1. Ag₂HgSnSe₂Te₂ (No. 5), Cd_Ag center, 1 out of 8: r2SCAN lattice constant a 13.99 Å, lattice parameter b 6.328 Å, c 6.306 Å, mean distance between the dopant and its 4 nearest neighbours 2.759 Å, atomic volume change ΔΩ/Ω0 1.290 %
2. Ba₂PtCu (No. 160), Zr_Ba center (site 1 of 2), 1 out of 14: PBEsol energy of substitution 1.0 eV